Formula & Space group & Case & Theory & Result \\
\hline
(In$_{0.375}$Ga$_{0.625}$)$_2$O$_3$ & R$\bar{3}$c & random substitutional alloy & HSE06 & calculated SOC-corrected band gap 3.53 eV; calculated smallest direct gap 3.80 eV; calculated band-gap bowing 1.65 eV \\
GaInSb (Ga fraction 0.489) & F$\bar{4}$3m & random substitutional alloy & HSE06 & calculated SOC-corrected band gap 0.28 eV; calculated band-gap bowing 0.46 eV \\
CuAl$_{0.233}$Sc$_{0.767}$O$_2$ & R$\bar{3}$m & random substitutional alloy & HSE06 & calculated SOC-corrected band gap 3.53 eV; calculated smallest direct gap 3.64 eV; calculated band-gap bowing 0.79 eV \\
Pb$_{0.257}$Ba$_{0.743}$Te & Fm$\bar{3}$m & random substitutional alloy & HSE06 & calculated SOC-corrected band gap 2.30 eV; calculated band-gap bowing 2.61 eV \\
AlNb$_{0.9}$Ta$_{0.1}$O$_4$ & C2/m & random substitutional alloy & HSE06 & calculated SOC-corrected band gap 5.12 eV; calculated smallest direct gap 5.39 eV; calculated band-gap bowing 0.82 eV \\
Y$_3$In$_3$WO$_{12}$ & R$\bar{3}$ & random substitutional alloy & HSE06 & calculated SOC-corrected band gap 4.15 eV \\
SrCaSiO$_4$ & P2$_1$/c & random substitutional alloy & HSE06 & calculated SOC-corrected band gap 6.39 eV; calculated band-gap bowing 0.48 eV \\
(Zn$_{0.625}$Mg$_{0.375}$)$_2$PN$_3$ & Cmc2$_1$ & random substitutional alloy & HSE06 & calculated SOC-corrected band gap 4.48 eV; lowest direct bandgap E$_g$^dir at the computed k-points 5.40 eV; calculated band-gap bowing 0.37 eV \\
AgAl(Te$_{0.25}$S$_{0.75}$)$_2$ & I$\bar{4}$2d & random substitutional alloy & HSE06 & calculated SOC-corrected band gap 2.30 eV \\
(Ba$_{0.75}$Sr$_{0.25}$)$_2$In$_2$O$_5$ & Ima2 & random substitutional alloy & HSE06 & calculated SOC-corrected band gap 2.24 eV; calculated smallest direct gap 2.24 eV; calculated band-gap bowing -0.10 eV \\
ZnCdS (Zn fraction 0.891) & F$\bar{4}$3m & random substitutional alloy & HSE06 & calculated SOC-corrected band gap 3.14 eV; calculated band-gap bowing 0.75 eV \\
Zn$_{0.875}$Mg$_{0.125}$GeAs$_2$ & I$\bar{4}$2d & random substitutional alloy & HSE06 & calculated SOC-corrected band gap 0.98 eV; calculated band-gap bowing 0.43 eV \\
Ca$_2$Ge$_{0.5}$Si$_{0.5}$O$_4$ & Pnma & random substitutional alloy & HSE06 & calculated SOC-corrected band gap 5.62 eV; calculated smallest direct gap 5.80 eV; calculated band-gap bowing 0.31 eV \\
In$_{0.75}$Ga$_{6.25}$Te$_{10}$ & R32 & random substitutional alloy & HSE06 & calculated SOC-corrected band gap 1.52 eV; calculated smallest direct gap 1.62 eV; calculated band-gap bowing 0.11 eV \\
Sr$_{1.875}$Ca$_{1.125}$SiO & Pnma & random substitutional alloy & HSE06 & calculated SOC-corrected band gap 0.62 eV; calculated band-gap bowing 0.14 eV \\
AgIn$_{0.875}$Ga$_{0.125}$Se$_2$ & I$\bar{4}$2d & random substitutional alloy & HSE06 & calculated SOC-corrected band gap 0.94 eV; calculated band-gap bowing 0.14 eV \\